DFT results

alpha-bismuth telluride, ultrathin sheet, 3-layer slab | r2SCAN+D3(BJ) | ionization energy 5.20 eV; vs lab value: Bi2Te3 (R-3m): ionisation energy 5.3 eV (photoemission threshold)
CaIn2Ge2(11-20) surface (P-3m1), 4.4 Å thick layer | DFT (PBEsol) | ionization energy 4.37 eV
BiInO3 (Pnma), (001) surface, 11.2 Å film | DFT (PBEsol) | ionization energy 5.08 eV
Cu2SiSSe2 (Cmc21), (100) surface, 17.0 Å film | MS-PBEl | ionization energy 4.88 eV
LiAg3Ru2O6(010) surface (C2/m), 4.4 Å thick layer | HSE12 (remark: doubtful: this k-mesh is coarse for a metal) | ionization energy 5.89 eV
SrOsO3(001) surface (C2/m), 4.1 Å thick layer | r2SCAN meta-GGA | ionization energy 4.03 eV
Bi3InSb2Te9 (Cm), ultrathin sheet, 2-layer slab | HSEsol+SOC (remark: doubtful) | ionization energy 5.35 eV
In4PAs3(100) surface (Pmn2_1), 8.5 Å thick layer | PBEsol+D3 | ionization energy 4.99 eV
thallium manganese chloride(010) surface (Pnma), 3.8 Å thick layer | HSE06 hybrid DFT | ionization energy 7.42 eV
potassium tantalate(11-20) surface (R-3), 10.9 Å thick layer | r2SCAN+SOC | ionization energy 6.78 eV
Ag2SiTe3(010) surface (P2_1/c), 10.9 Å thick layer | WC | ionization energy 4.97 eV
Pb7Se6Te(001) surface (C2/m), 9.6 Å thick layer | HISS | ionization energy 4.93 eV
Mg2RuH6(111) surface (Fm-3m), 11.4 Å thick layer | TASK | ionization energy 5.21 eV
tin sesquiselenide(001) surface (Pnma), 21.4 Å thick layer | optB86b-vdW | ionization energy 5.25 eV
chalcopyrite GaAlAs2(110) surface (I-42d), 18.0 Å thick layer | HISS+SOC | ionization energy 5.78 eV
cesium zirconium chloride(110) surface (Fm-3m), 14.6 Å thick layer | DFT-LDA | ionization energy 7.21 eV
SnZnO2 (Pm), (010) surface, 11.9 Å film | HSE06 hybrid DFT | ionization energy 4.71 eV
calcium nitride fluoride(001) surface (Fd-3m), 12.3 Å thick layer | PBEsol+D3(BJ) | ionization energy 2.34 eV
lithium cadmium borate(110) surface (P-1), 4.4 Å thick layer | DFT (PBEsol) | ionization energy 5.30 eV
AcAt3, (0001) film, about 12 Å thick, with Br for the outermost At | DFT (PBEsol) | ionization energy 5.22 eV
BaTlSb(10-10) surface (P6_3mc), 12.6 Å thick layer | HSE06 hybrid DFT | ionization energy 3.39 eV
Ga8Te3Se5 (Cm), sheet, 2 layers | r2SCAN+D3(BJ) (remark: doubtful) | ionization energy 5.71 eV
LaH2I (P-3m1), ultrathin sheet, 2-layer slab | HSE06+D3 | ionization energy 6.50 eV
Cs2KInCl6 (Fm-3m), (110) surface, 11.5 Å film | DFT (PBEsol) | ionization energy 6.65 eV